First-principles data

[vdW-DF-cx] Pb3STeSe in C2/m (remark: doubtful: it includes the strain energy of another functional's geometry): excess enthalpy over a mechanical mixture of P-3m1 Pb3STe2 and P-3m1 Pb3SSe2 = 12.92 meV/atom
[r2SCAN meta-GGA] Be2HgSSe2 in Cmc21: calculated direct band gap = 2.289 eV
[DFT (PBEsol)] Ru1 Ta3 W4 in Pmm2 (remark: without LO-TO splitting): highest Γ-point phonon frequency = 249 cm^-1
[r2SCAN meta-GGA] ordered ZnSe0.8Te0.2 in R3m (remark: without LO-TO splitting): highest Γ-point phonon frequency = 239 cm^-1
[rSCAN] Cs1 K1 Li2 Se2 in P4mm: calculated band gap = 2.70 eV
[HSEsol] ordered Mg0.75Zn0.25O in C2/m: calculated direct band gap = 5.537 eV
[DFT (PBEsol)] Al5 As3 N2 in Imm2, keeping the Ga5N2As3 lattice: lowest optical phonon frequency at Γ (imaginary shown as negative) = 87.21 cm^-1
[DFT (PBEsol)] Al2 As3 Ga2 Sb1 in Fmm2 (remark: doubtful): static k value = 14.6
[DFT (PBEsol)] wurtzite GaAs: bulk modulus K = 70 GPa; vs experiment: GaAs (F-43m): bulk modulus 74.66 GPa (298 K, isothermal)
[vdW-DF-cx] Ti3Ni2Ga in P4/mmm, on the lattice of Sc3Ni2Ga: net magnetization = 0.28 μB per atom
[SevenNet-0 (machine-learned potential)] Ir1 Nb2 Rh1 in P4/mmm: G_Hill = 45.94 GPa, aggregate Young's modulus Y (VRH) = 129.5 GPa, elastic constant C11 = 277.2 GPa, elastic constant C12 = 194.8 GPa, elastic constant C13 = 223.0 GPa, elastic constant C33 = 333.6 GPa
[PBEsol+D3(BJ)] Br5 I1 Li2 Te1 in Cm, uniaxial strain ε = +1% along [100]: average volume per atom = 26.5 Å³/atom